crystal; space group; system; method; remark; highest zone-center phonon [cm-1]
ordered In0.75Ga0.25Sb; P-43m, cubic; -; DFT (LDA); "doubtful; without LO-TO splitting"; 191
NaMgAs; P4/nmm, tetragonal; +2.4% (001) biaxial strain, out-of-plane dimension fixed; DFT-PBE; without LO-TO splitting; 289
Ga2NP; P3m1, trigonal; -; DFT-r2SCAN; without LO-TO splitting; 578
YInB2N4; Cm, monoclinic; -; r2SCAN+rVV10; without LO-TO splitting; 1277
ordered In0.125Ga0.875S; P3m1, trigonal; -; SevenNet-0+D3(BJ) (machine-learned potential); without LO-TO splitting; 336
HfSe2; -; sheet; DFT-r2SCAN; without LO-TO splitting; 228
ordered Hf0.25Zr0.25Ti0.5O2; Cmm2, orthorhombic; uniaxial [100] strain of -1%; DFT-r2SCAN; without LO-TO splitting; 814
In2AlPSb2; P3m1, trigonal; -; PW91; without LO-TO splitting; 314
NiAs-type MnSb; P63/mmc; -; DFT-PBEsol; without LO-TO splitting; 235
WAlN2; Pmm2, orthorhombic; -; PET-OMat-S (machine-learned potential); without LO-TO splitting; 608
hcp cadmium metal; -; at 2 GPa; DFT (LDA); without LO-TO splitting; 123
Mg6TeSO12; R-3, rhombohedral; -; DFT-PBEsol; without LO-TO splitting; 799
Au2Pb; Fd-3m; +1.6% biaxial strain in the (001) plane; EAM (force field); without LO-TO splitting; 124
SrRu2As2; I4/mmm, tetragonal; uniaxial [100] strain of -1%; SevenNet-0 (machine-learned potential); without LO-TO splitting; 219
ordered Ge0.25Si0.75O2; C2/m, monoclinic; (001) biaxial strain, ε = -2.4%; DFT-PBE; without LO-TO splitting; 896
CeFeRuP2; I-4m2; -; PET-OMat-S (machine-learned potential); without LO-TO splitting; 383